S-site-doped 2H-MoS₂ (P63/mmc) with an atomic ratio Cl/(S + Cl) of 1% (3.7×10²⁰ cm⁻³), bulk layered crystal, periodic array of neutral dopants, at the undoped r2SCAN+rVV10 lattice, site symmetry m | r2SCAN+rVV10 (remark: not checked against measurements; another form is close in energy, and other methods may prefer it) | mean nearest-neighbor distance of Cl 2.567 Å | shortest nearest-neighbor distance of Cl 2.486 Å | longest nearest-neighbor distance of Cl 2.730 Å | displacement of Cl from the lattice site 0.23 Å | magnetic moment per dopant 1 μB | mean nearest-neighbor distance of the replaced atom in the undoped host 2.405 Å
HfS₂ (P-3m1) with 1.04% of the S sites occupied by Cl (3.1×10²⁰ cm⁻³), bulk layered material, dopants in the neutral charge state, periodically repeated, pristine-host r2SCAN+rVV10 cell parameters, 3m point symmetry at the dopant site | r2SCAN+rVV10 (remark: not checked against measurements) | mean nearest-neighbor distance of Cl 2.690 Å | displacement of Cl from the lattice site 0.00 Å | mean nearest-neighbor distance of the replaced atom in the undoped host 2.539 Å